Simulation summary

compound & space group & system & theory & specific surface energy [J m⁻²] \\
\hline
orthorhombic SeO$_2$ (001) surface & P2$_1$2$_1$2$_1$ & O-terminated, with Se beneath & r²SCAN+rVV10 & 0.51 \\
baylissite (K$_2$Mg(CO$_3$)$_2$·4H$_2$O) & - & (100) face, H-terminated, with O beneath & r²SCAN+rVV10 & 0.32 \\
Heusler Co$_2$NbAl (111) surface & Fm$\bar{3}$m & terminated by a half-occupied layer of Al, with Co beneath & DFT-r2SCAN & 2.99 \\
monoclinic SrP$_2$ (010) surface & P2$_1$/c & terminated by a half-occupied layer of Sr, with P beneath & DFT-r2SCAN & 0.59 \\
monoclinic Ba$_5$SiO$_4$Br$_6$ (110) surface & C2/c & terminated by a half-occupied layer of Br, with Br and Ba beneath & r²SCAN+rVV10 & 0.38 \\
Sc3NiSi3 & C2/m & (010) surface, ending in Sc3NiSi3 over Sc3NiSi3 & DFT-r2SCAN & 2.00 \\
monoclinic LiN$_3$ (100) surface & C2/m & N-terminated, with LiN beneath & DFT-r2SCAN & 0.25 \\
rhombohedral Y$_3$AlO$_6$ (21$\bar{3}$4) surface & R$\bar{3}$ & Y$_2$O$_3$-terminated, with YO$_3$ beneath & DFT-r2SCAN & 1.34 \\